Calculated properties

DFT (r2SCAN) predicts that Ga2Al2As3Sb (Cmm2) has a bulk modulus K of 68 GPa.
DFT (r2SCAN) gives BiKS<sub>2</sub> (P-3m1, No. 164) a low-frequency dielectric constant of 47.6.
AM05 gives CuNa<sub>2</sub>CsO<sub>2</sub> (I4/mmm, No. 139) a bulk modulus K of 41 GPa.
evGW0@r2SCAN gives CuKTe (P-6m2, No. 187) a computed smallest valence-to-conduction band gap at the same k-point of 1.581 eV.
PBEsol+U predicts that Zn<sub>2</sub>Ca<sub>3</sub>Na (P4mm, No. 99) (keeping the SrCa<sub>3</sub>Zn<sub>2</sub> lattice) has a N(E) within ~0.2 eV of E<sub>F</sub> of 0.762 states/eV per atom.
DFT-PBEsol gives RbClF<sub>2</sub> (R-3m, No. 166) a min. optical phonon freq. at Γ (imag. as negative) of 63.11 cm-1, an average high-frequency dielectric constant of 2.054, a directionally averaged long-wavelength refractive index of 1.433 and a refractive index difference n<sub>e</sub> − n<sub>o</sub> of 0.233.
DFT (r2SCAN) predicts that Zn<sub>5</sub>Au (P-62m, No. 189) (P = 5 GPa) (remark: without LO-TO splitting) has an ω<sub>max</sub>(Γ) of 224 cm-1.
revTPSS gives tetragonal SrHfO3 (I4/mcm) (+1.5% biaxial strain in the (110) plane) a computed E<sub>g</sub> of 4.06 eV. In the lab, unstrained SrHfO3 (cubic perovskite, Pm-3m) shows a band gap of 6.1 eV.
PET-OMat-S (machine-learned potential) predicts that CoIrSi4 (R-3m) has a bulk modulus K of 167 GPa.
TM gives CuRu<sub>4</sub>Nb<sub>3</sub> (I4/mmm, No. 139) a N(E) within ~0.2 eV of E<sub>F</sub> of 0.323 states/eV per atom.
optB88-vdW gives V<sub>2</sub>SrO<sub>6</sub> (C2/m, No. 12) (P = 4 GPa) a computed smallest valence-to-conduction band gap at the same k-point of 2.381 eV.
BEEF-vdW predicts that Nb<sub>3</sub>MoC<sub>2</sub>N<sub>2</sub> (P3m1, No. 156) has an average volume per atom of 11.0 A^3/atom.